| compound | case | theory | remark | mean energy of the I p level in the valence band (above the valence band edge) [eV] | bottom of the I p level in the valence band (above the valence band edge) [eV] | top of the I p level in the valence band (above the valence band edge) [eV] | filling of the I p level in the valence band [%] | share on I of the I p level in the valence band [%] |
|---|---|---|---|---|---|---|---|---|
| InGaZnO$_4$ (R3m) containing 1.4×10²¹ cm⁻³ of I_O defects (2.78% of O sites) | Ga–Zn layer-segregated crystal, periodically repeated neutral dopant, site next to 1 Ga and 3 Zn, fixed undoped r2SCAN cell, no spin–orbit coupling | r²SCAN | not checked against measurements; the valence band edge is ill-defined | -0.07 | -0.18 | 0.04 | 100 | 28 |